DFT results

MACE-MPA-0 (machine-learned potential) gives Ba2HfOS3 (space group Immm) a min. optical phonon freq. at Γ (imag. as negative) of -65.35 cm^-1.